Calculated properties

Task: estimate the r2SCAN+rVV10 result for the polar o-phase of ZrO2 (Pca2₁) ((001) film at +3% biaxial strain, single domain, axis 1 the long one and 3 along the polarization as counted from fluorite).
Answer: electronic (clamped-ion) part of the piezoelectric coefficient e33 0.59 C/m2, internal-strain part of the piezoelectric stress constant e33 -3.16 C/m2 and clamped-ion elastic modulus C33 397 GPa

Task: estimate the r2SCAN meta-GGA result for an O atom (bonded to 2 In and 1 Ga; to 3 In and 1 Ga without the defect; 2.84 Å from the defect) at an O vacancy holding one H (charge +1; as H on metal; the missing O was bonded to 2 In and 2 Zn; nearest metals Zn at 1.7 Å, Zn at 2.0 Å, In at 2.1 Å, In at 3.0 Å and In at 3.5 Å) in amorphous InGaZnO4 generated with a cooling rate of 270 K/ps (remark: such values missed their lab check; a learned potential made the glass).
Answer: C_Q(¹⁷O) 4.48 MHz and quadrupole asymmetry parameter η 0.12

Task: estimate the rev-vdW-DF2 on r2SCAN+rVV10 geometries result for the reaction Al-O + H2O → Al-OH + H-O of one molecule with one Al-O bond in non-crystalline Al2O3 (at one 1.95 Å bond picked as typical, with the attacked Al bonded to 5 O, and the leaving O to 3 Al at angles of 98° and 121° to the bond) (remark: barely checked against measurements; a learned potential made the glass; other bonds change too; probably about 0.2 eV too low, to judge by coupled cluster on molecules; the search is unsure in glasses with a metal; includes a lasting rearrangement of the glass).
Answer: transition-state energy relative to the gas-phase molecule and pristine glass 2.48 eV

Q: What does r2SCAN+rVV10 give for one Pd atom on free-standing monolayer 1H-MoSe2 with a vacancy of one Mo and three of its Se neighbours (cut from the upper face) (where it lands from below) (remark: this method missed its lab check)?
A: The z − z_mid, with z_mid the mid-plane of the sheet is -1.45 angstrom.

Q: What does B2GP-PLYP-D3(BJ)//ωB97X-D3(BJ) give for the gas-phase dissociative ionization e⁻ + AsMe2(iPr) → AsMe2⁺ + iPr + 2 e⁻ (remark: not checked against measurements)?
A: The thermochemical threshold at 0 K is 10.33 eV.

Q: What does HISS give for a near-interface N dangling bond back-bonded to three Ga atoms in Al2O3/GaN(0001) (1.2 Å into the GaN from interface 2, the N face, (000-1), of GaN against Al2O3, Fermi level at the VBM of GaN, against H2 molecules) (remark: one site in one model; not checked against measurements)?
A: The formation energy of the defect in charge state 0 relative to the same site passivated by hydrogen is 2.56 eV and the formation energy of the defect in charge state -1 relative to the same site passivated by hydrogen is 4.28 eV.

Task: estimate the scalar-relativistic CCSD(T) result for an isolated pair of neutral Cl and Cu atoms (lowest electronic state found, relative to the separate atoms) (remark: not checked against measurements).
Answer: two-body interaction energy at 0.2 Å separation 9320.4 eV, two-body interaction energy at 0.25 Å separation 5811.8 eV, two-body interaction energy at 0.3 Å separation 3760.6 eV, two-body interaction energy at 0.35 Å separation 2518.1 eV, two-body interaction energy at 0.4 Å separation 1755.5 eV and two-body interaction energy at 0.45 Å separation 1272.3 eV

Task: estimate the PW6B95-D3(BJ)//ωB97X-D3(BJ) result for the reactant complex of the gas-phase protolysis Al(CH3CH(CH3)O)(CH3)2 + HCOOH → Al(CH3CH(CH3)O)(HCOO)(CH3) + CH4 (singlet) (remark: not checked against measurements).
Answer: relative enthalpy at 298 K (vs. separated reactants) -72.1 kJ/mol

Task: estimate the HSE06 hybrid DFT result for wurtzite Zn0.67Mg0.33O with Li on 4.17% of the cation sites and compensating vacancies on 2.08% of the O sites (stress-free, one quasi-random Zn30Mg16Li2O47 cell, single domain) (remark: not checked against measurements).
Answer: elastic stiffness C11 194 GPa, elastic stiffness C12 105 GPa, elastic stiffness C13 92 GPa, elastic stiffness C33 178 GPa and elastic stiffness C44 45 GPa

Q: What does ωB97M-V//ωB97X-D3(BJ) give for the gas-phase reaction VI4⁻ → VI3⁻ + I (remark: not checked against measurements; unsure, as CCSD(T) disagrees)?
A: The ΔE of dissociation at 0 K is 2.22 eV.

Task: estimate the LAK on r2SCAN geometries result for an In atom (neighbours O at 2.04, 2.05, 2.05 and 2.12 Å; nearest metal Ga at 3.28 Å; 2.5 Å from the defect) at an O vacancy (charge +1; the missing O was bonded to 3 In and 1 Ga; nearest metals In at 1.9 Å, In at 2.3 Å, In at 2.5 Å, Ga at 2.8 Å and In at 3.8 Å) in amorphous In-Ga-Zn oxide (In:Ga:Zn = 3:2:1) (remark: not checked against measurements; a learned potential made the glass; it may ionize in a larger cell; the isotropic part lacks core polarization; this form is never the stable one in HSE06).
Answer: A_iso(¹¹⁵In) 198 MHz, ¹¹⁵In HFCC (smallest-magnitude principal component) 191 MHz, ¹¹⁵In hyperfine interaction along the principal axis of second-strongest coupling 193 MHz and ¹¹⁵In HFCC (largest-magnitude principal component) 210 MHz

Task: estimate the PBE0-D3(BJ) result for the gas-phase reaction Ru(MeCp)(dmpd) + NH3 → Ru(MeCp)(NH2) + Hdmpd (dmpd: 2,4-dimethylpentadienyl).
Answer: imaginary frequency of the transition state (absolute value) 956 cm⁻¹, length of the N-H bond being cleaved at the first-order saddle point 1.439 angstrom, length of the Ru-C bond being cleaved at the first-order saddle point 3.454 angstrom, C-H distance of the forming bond at the TS 1.275 angstrom and Ru-N distance of the forming bond at the TS 2.068 angstrom

Task: estimate the RPBE on rescaled r2SCAN geometries result for the V_N–Cl complex in TaN in #189 (Cl next to 5 Ta and 4 N, including the vacancy's formation, Cl taken from Cl2 gas, removed N referred to the pure element) (remark: not checked against measurements).
Answer: solution energy E_sol excluding zero-point energy 6.42 eV and ZPE-corrected solution energy (ZPE from r2SCAN) 6.48 eV

Q: What does r2SCAN meta-GGA give for the F-43m SiGe host with tin incorporated at 3.7% of the germanium lattice positions (8.7×10²⁰ cm⁻³) (ordered alloy, periodic array of neutral dopants, at the undoped r2SCAN lattice, no spin-orbit coupling) (remark: not checked against measurements)?
A: The VBM energy of the doped crystal relative to the pristine VBM, after alignment at the host cores is 0.038 eV, the spectral weight PKm(k) of the valence band edge state is 98 %, the fraction of the valence band edge state on tin is 4.3 %, the ΔE_CBM (doped minus undoped, host cores aligned) is 0.005 eV, the unfolded weight at the conduction band edge Ec is 99 % and the percentage contribution of tin to the conduction band minimum (CBM) is 2.1 %.

Task: estimate the rev-vdW-DF2 result for SiH4 on the bare ruthenium (10-10) surface (coverage 1.09 per nm², reacted: split into SiH (on Ru) and 3 × H (on Ru), 3 Si-H bonds opened).
Answer: min. d(Si–Ru), adsorbate Si to surface Ru 2.43 angstrom

Q: What does r2SCAN+rVV10 give for Ba-doped tetragonal (P42/nmc) HfO2 with Ba on 3.12% of cation sites and compensating vacancies on 1.56% of O sites (clamped to the polar phase's (111) plane at -3% biaxial strain, in its own lowest orientation, one quasi-random Hf31BaO63 cell) (remark: the tetragonal cell is distorted, and is tetragonal only on average)?
A: The average QTAIM atomic charge of Ba is 1.53 e, the average QTAIM atomic charge of Hf is 2.72 e and the average QTAIM atomic charge of O is -1.36 e.

Task: estimate the PBE0-D3(BJ)//ωB97X-D3(BJ) result for gaseous Zr(OiPr)2 (name: diisopropoxozirconium) (remark: not checked against measurements).
Answer: VDE of the anion 0.60 eV

Q: What does ωB97M(2)//PBE0-D3(BJ) give for the gas-phase reaction Ta((CH3)3CN)(N(CH3)2)3 → TaH((CH3)3CN)(N(CH3)2)2 + CH3NCH2 (remark: not checked against measurements)?
A: The ΔHr(T = 298 K) is 186.3 kJ/mol.

Task: estimate the transition-state theory on r2SCAN+rVV10 result for one H2 molecule in Si32C16O48H32 model of organosilicate glass (SiCOH) in which one bridge in four is CH2 (at one cell's bottleneck, in a ring of 9 Si, 1 C and 8 O atoms, centred 2.17 Å from the nearest atom of the undisturbed glass, closest contact H to H 2.06 Å) (remark: not checked against measurements; the glass is a bond-switching model; uncertain by an order of magnitude or more; a real film may be far more permeable).
Answer: cell-specific log10 permeability (mol/(m s Pa), dilute gas, T = 25 °C) -20.1, cell-specific log10 permeability (mol/(m s Pa), dilute gas, T = 200 °C) -17.5 and cell-specific log10 permeability (mol/(m s Pa), dilute gas, T = 400 °C) -16.2

Q: What does HSE06 hybrid DFT give for Sn2RhCa in #63 (r2SCAN structure, axes a < c < b)?
A: The vF (Fermi-surface average) is 7.96 ×10⁵ m/s.

Q: What does r2SCAN+rVV10 give for Gd-doped tetragonal (P42/nmc) Hf0.5Zr0.5O2 with Gd on 6.25% of cation sites and compensating vacancies on 1.56% of O sites (clamped to the polar phase's (001) plane at +1% biaxial strain, in its own lowest orientation, one quasi-random Hf15Zr15Gd2O63 cell) (remark: the tetragonal cell is distorted, and is tetragonal only on average)?
A: The average Born effective charge of Gd is 4.02 e, the average Born effective charge of Hf is 5.21 e, the average Born effective charge of Zr is 5.29 e and the average Born effective charge of O is -2.63 e.

Q: What does r2SCAN+rVV10 give for h-BN-like Al0.75Sc0.25N with 8.33% B substitution on the cation sublattice, layers constrained to be planar (stress-free, one quasi-random Al32Sc12B4N48 cell)?
A: The average effective coordination number of N is 3.6 and the average bond length lav of N is 1.879 angstrom.

Task: estimate the HSE06 hybrid DFT result for Cl_O in amorphous In-Ga-Zn-O (In:Ga:Zn = 1:3:2) (at an O site originally bonded to Ga at 1.89 Å, Zn at 1.99 Å, Zn at 1.99 Å, Zn at 2.00 Å, Fermi level at the conduction band minimum, against ½Cl2 and ½O2) (remark: a learned potential made the glass; not checked against measurements; one site in one model; includes a lasting rearrangement of the glass).
Answer: E^f (q = +1) 2.08 eV

Task: estimate the ωB97M(2)//PBE0-D3(BJ) result for the gas-phase reaction YCp2(SMe) → YCp2 + SMe (remark: not checked against measurements).
Answer: bond strength as the dissociation enthalpy at T = 298 K 379.2 kJ/mol